At the RPBE level, ordered Mg-for-Mo substitution (1 per 16 Mo sites) in molybdenum [Im3̄m, #229] (neutral Mo15Mg cell of symmetry Pm-3m, in tension along [100], other stresses relaxed) (remark: not checked against measurements; earlier instabilities weren't tested) shows a tensile σ_ideal (first true-stress peak) of 23.1 GPa, an engineering tensile strain at peak stress of 12.5 % and a relative change in theoretical tensile strength σth vs. the pure host of -15.6 %.